[r2SCAN+U] CaMn2O6Pb [Pmn21]: max. atomic moment = 3.01 Bohr magnetons, μ_0M = 0.64 T, modulus of the electron spin polarization P(E_F) = 49 %